Q: What does ωB97X-D3(BJ) give for the gas-phase protolysis Pt(CH3)3Cp + HBr → Pt(CH3)2CpBr + CH4?
A: The TS entropy at 298 K and 1 bar relative to separated reactants (singlet pathway, step 1 of 2) is -162.3 J/(mol K) and the zero-point part of the activation enthalpy with respect to the separated reactants in step 1 of the 2-step singlet mechanism is 3.8 kJ/mol.

Task: estimate the ωB97X-D3(BJ) result for the oxidative addition Mo(C6H6)(CO)2(g) + HCl(g) → MoH(C6H6)Cl(CO)2(g).
Answer: singlet-path TS entropy at 298 K and 1 bar with respect to infinitely separated reactants -134.3 J/(mol K) and ΔZPE‡ (singlet path, relative to separated reactants) -1.8 kJ/mol